First-principles data

PBEsol run on uncovered (111) face of rhodium, band of the in-plane vibration of H bonded to three Rh (the lower in wavenumber of 2 such; one mode per cell) at the reacting site after the step H2O → OH* + H* (H2O dissociates at a bond to H), 1.0 nm² supercell (remark: not checked against measurements; the product may have lower forms) finished: IR intensity per cell with the field normal to the surface = 0.0 km/mol
r2SCAN with HSE06 band edges run on cubic BAs (F-43m), K on B's site (remark: not converged with the cell's size) finished: (0/−) CTL above the VBM = 0.97 eV, (0/−) CTL below the CBM = 0.85 eV, (−/2−) CTL above the VBM = 1.51 eV, (−/2−) CTL below the CBM = 0.32 eV